formula  space group  case  method  remark  result
β-Si3N4  -  O-C pair (O_i–C_N), charge -1, on the N site with 3 Si at 1.73 to 1.74 Å  r²SCAN  such values missed their lab check  initial-state chemical shift of the nitrogen 1s binding energy for one atom 4.1 Å from the centre of the defect, referenced to the perfect lattice -0.99 eV
sinoite (Si2N2O)  -  F-for-O substitution (FO), charge -1  r²SCAN  such values missed their lab check  initial-state chemical shift of the nitrogen 1s binding energy for one atom 2.4 Å from the centre of the defect, referenced to the perfect lattice -0.97 eV; initial-state chemical shift of the nitrogen 1s binding energy for one atom 2.5 Å from the centre of the defect, referenced to the perfect lattice -0.90 eV; initial-state chemical shift of the nitrogen 1s binding energy for one atom 2.6 Å from the centre of the defect, referenced to the perfect lattice -0.57 eV; initial-state chemical shift of the nitrogen 1s binding energy for one atom 2.8 Å from the centre of the defect, referenced to the perfect lattice -0.60 eV; initial-state chemical shift of the nitrogen 1s binding energy for one atom 3.1 Å from the centre of the defect, referenced to the perfect lattice -1.08 eV; initial-state chemical shift of the nitrogen 1s binding energy for one atom 3.3 Å from the centre of the defect, referenced to the perfect lattice -0.68 eV
wurtzite GaN  P63mc  interstitial Pt, charge 0  r²SCAN  such values missed their lab check  initial-state chemical shift of the nitrogen 1s binding energy for one atom 2.0 Å from the centre of the defect, referenced to the perfect lattice -0.44 eV; initial-state chemical shift of the nitrogen 1s binding energy for one atom 2.1 Å from the centre of the defect, referenced to the perfect lattice -0.42 eV; initial-state chemical shift of the nitrogen 1s binding energy for one atom 2.5 Å from the centre of the defect, referenced to the perfect lattice -0.02 eV; initial-state chemical shift of the nitrogen 1s binding energy for one atom 2.9 Å from the centre of the defect, referenced to the perfect lattice -0.03 eV; initial-state chemical shift of the nitrogen 1s binding energy for one atom 3.2 Å from the centre of the defect, referenced to the perfect lattice 0.32 eV; nitrogen 1s initial-state chemical shift in binding energy, referenced to the perfect lattice and averaged over the 2 atoms in the lower-valued of 2 distinct sets lying 3.4 Å from the centre of the defect -0.14 eV
wurtzite AlN  P6_3mc  H-vacancy pair (H_i–Va_N), charge -2  r²SCAN  such values missed their lab check  initial-state chemical shift of the nitrogen 1s binding energy for one atom 2.5 Å from the centre of the defect, referenced to the perfect lattice -1.20 eV; nitrogen 1s initial-state chemical shift in binding energy, referenced to the perfect lattice and averaged over the 2 atoms in the lower-valued of 2 distinct sets lying 2.6 Å from the centre of the defect -1.40 eV; N 1s BE shift vs. defect-free bulk in the initial-state approximation (single atom 2.6 Å from the defect centre, higher-valued of 2 environments at this distance) -1.35 eV; initial-state ΔEB(N 1s), defective minus perfect crystal, for a single atom 3.4 Å from the defect centre (lower signed value of 2 site types there) -1.25 eV; N 1s BE shift vs. defect-free bulk in the initial-state approximation (single atom 3.4 Å from the defect centre, higher-valued of 2 environments at this distance) -0.86 eV; initial-state chemical shift of the nitrogen 1s binding energy for one atom 3.6 Å from the centre of the defect, referenced to the perfect lattice -1.22 eV
zinc-blende BN  -  H-vacancy pair (H_i–Va_N), charge 0  r²SCAN  such values missed their lab check  average change in nitrogen 1s binding energy from its perfect-crystal value for 3 atoms 2.4 Å from the defect center (initial-state approximation) -0.30 eV; average change in nitrogen 1s binding energy from its perfect-crystal value for 6 atoms 2.5 Å from the defect center (initial-state approximation) 0.20 eV; average change in nitrogen 1s binding energy from its perfect-crystal value for 2 atoms 2.9 Å from the defect center (initial-state approximation) 0.05 eV